Simulation summary

HSE06 gives the (11-20) facet of trigonal Hf<sub>2</sub>ZrC<sub>2</sub>N (space group #156) (4.9 Å slab) a work function φ of 3.36 eV.